- Lu$_3$N$_2$ [R$\bar{3}$m]: DFT (r2SCAN) ρλ product along [001] 62.36 10⁻¹⁶ Ω m²
- BaCaMg [P4/nmm]: DFT (r2SCAN) ρλ product along [001] 30.41 10⁻¹⁶ Ω m²